Simulation summary

Task: estimate the r²SCAN result for rhombohedral ZrTi2C2 in R-3m, no. 166.
Answer: γ (most stable face and termination) 1.70 J m⁻² and WF of the most easily formed facet in its most stable termination 4.49 eV

Q: What does rev-vdW-DF2 give for monoclinic InGa7Se20 in Cm, no. 8?
A: The average volume per atom is 25.3 Å^3/atom.

Q: What does r²SCAN give for the (10-11) surface of NaMo6Se8 in R-3?
A: The work function is 4.66 eV.

Task: estimate the r²SCAN+rVV10 with independent particles and HSE06's gap, where absorption reaches 1 per μm result for monoclinic KGd(CO3)2 in C2/c, no. 15 (gap: HSE06, wavelength: 589, thickness: 500).
Answer: threshold energy hν for an absorption coefficient of 1 per micron 6.29 eV

Task: estimate the a hydrogen-like model (on r²SCAN+rVV10's band mass) result for a H interstitial in monoclinic Ag2CdSnSe3S in Cm, no. 8 (remark: a hydrogen-like estimate).
Answer: ionisation energy of the defect's deepest level with respect to the closer band edge 0.01 eV and donor ionization energy 0.01 eV

Q: What does r²SCAN give for the (021) face of orthorhombic Fe5Pt in Cmmm, no. 65?
A: The E_surf is 2.40 J m⁻².

Q: What does r²SCAN give for the (111) face of monoclinic Zn16Si16Sb31As in C2, no. 5 (remark: may be polar)?
A: The E_surf is 0.70 J m⁻².

Task: estimate the r²SCAN result for orthorhombic Ti4AlSi7 in Pmm2, no. 25.
Answer: ⟨γ⟩_Wulff 1.78 J m⁻², surface area fraction of the dominant form on the equilibrium crystal shape 33 %, equilibrium morphology flatness 1.001, elongation of the equilibrium morphology 1.1, sphericity Ψ of the equilibrium particle shape 0.94 and formation energy ΔE_f for a 5 nm crystallite -0.353 eV atom⁻¹

Task: estimate the r²SCAN result for AgIn12V3O28 in P1.
Answer: shear modulus 64 GPa and elastic modulus (E) 168 GPa

Task: estimate the r²SCAN result for TmAlO3 perovskite.
Answer: formation energy -3.70 eV atom⁻¹

Q: What does r²SCAN give for orthorhombic Ho6Ni2Ga in Immm, no. 71?
A: The average volume per atom is 23.8 Å^3/atom.

Task: estimate the r²SCAN+rVV10 result for Ga2S3 in R-3m.
Answer: formation energy -0.67 eV atom⁻¹
In the lab, Ga2S3 (Cc) shows a formation enthalpy of -1.065 eV/atom (298 K).

Task: estimate the r²SCAN result for tetragonal Ti3MoIr in I4mm, no. 107.
Answer: bulk modulus K 178 GPa

Q: What does r²SCAN+rVV10 give for monoclinic Ag2ZnSiS4 in Pc, no. 7?
A: The bulk modulus K is 71 GPa.

Q: What does r²SCAN give for Sm2Fe4Co13 in C2/m (remark: 4f levels left out)?
A: The calculated energy gap is 0.00 eV.

Q: What does r²SCAN give for monoclinic Bi4O3(BO3)2 in P21/c, no. 14?
A: The shear modulus is 35 GPa and the elastic modulus (E) is 92 GPa.

Q: What does r²SCAN give for Cu2HgSiTe2Se2 in P1?
A: The density ρ is 6.31 g cm⁻³, the ΔE vs. competing phases is 54 meV per atom and the cohesive energy E_c is 3.04 eV atom⁻¹.

Q: What does r²SCAN give for orthorhombic BaMg2Cu in Cmcm, no. 63?
A: The density ρ is 3.73 g cm⁻³ and the DOS at the Fermi level is 0.59 per eV per atom.

Task: estimate the r²SCAN result for triclinic Cd15AuO8Te8 in P1, no. 1.
Answer: density ρ 6.58 g cm⁻³, ΔE vs. competing phases 170 meV per atom and cohesive energy E_c 2.60 eV atom⁻¹

Q: What does r²SCAN give for orthorhombic Cu2ZnTiSe4 in Pmn21, no. 31?
A: The shear modulus is 19 GPa and the elastic modulus (E) is 53 GPa.

Task: estimate the r²SCAN+rVV10 result for orthorhombic Cu8Cd3RhSn4Te8Se8 in Imm2, no. 44.
Answer: net magnetic moment μ 0.00 μB per atom

Task: estimate the r²SCAN result for the (001) surface of Fe3CoB4 in Amm2.
Answer: E_surf 2.38 J m⁻²

Task: estimate the r²SCAN result for LaCuSe2 in P21/c.
Answer: formation energy -1.54 eV atom⁻¹

Q: What does r²SCANh give for monoclinic Zn3Te2Se in Cc, no. 9?
A: The average volume per atom is 26.5 Å^3/atom.

Q: What does r²SCAN+rVV10 give for the (101) face of monoclinic C4S2F12 in P21/c, no. 14?
A: The E_surf is 0.11 J m⁻².

Q: What does the study of doping limits (r²SCAN+rVV10, against HSE06's band edges) give for rhombohedral CdAlSbS in R3m, no. 160?
A: The p-type doping limit relative to the valence band maximum is 0.19 eV.

Q: What does r²SCAN+rVV10 give for tetragonal Ag2InAlSe4 in I-4, no. 82?
A: The density ρ is 5.39 g cm⁻³, the ΔE vs. competing phases is 1 meV per atom and the cohesive energy E_c is 3.54 eV atom⁻¹.

Task: estimate the HSE06+D3 result for tetragonal CdIn2SiAs4 in I-42m, no. 121.
Answer: average volume per atom 25.1 Å^3/atom

Task: estimate the r²SCAN+rVV10 result for triclinic V2P4S13 in P-1, no. 2.
Answer: shear modulus 10 GPa and elastic modulus (E) 25 GPa

Task: estimate the BEEF-vdW, on RPBE's structures result for the (112) surface of Pd6ZnBi in P4/mmm.
Answer: O adsorption energy (BEEF-vdW) 1.42 eV, ΔE_CO* (BEEF-vdW) -1.55 eV and difference in adsorption energies (O minus CO) at the BEEF-vdW level 2.97 eV

Task: estimate the r²SCAN+U result for monoclinic Ca12YFe3Al4Zr8Si4O48 in C2, no. 5.
Answer: average volume per atom 12.5 Å^3/atom

Task: estimate the r²SCAN result for NaAg2 in Fd-3m.
Answer: shear modulus 23 GPa and elastic modulus (E) 60 GPa